First-principles data

With r2SCAN+rVV10, we obtain for the band of the Si-O stretch of OH bonded to Si (the lower in wavenumber of 2 such; one mode per cell) at the reacting site before the step O-H* + O-SiH3* → (O)2SiH2* + H2 (earlier: SiH3(NiPr2) binds at O-H and loses NiPr2 as HNiPr2) on a-SiO₂ with 4.1 surface OH sites per nm² (1.5 nm² cell) (remark: such values missed their lab check in r2SCAN+rVV10; one small patch, and a learned potential made the glass) a harmonic wavenumber of 935 cm-1 and a harmonic wavenumber with D in place of H of 928 cm-1.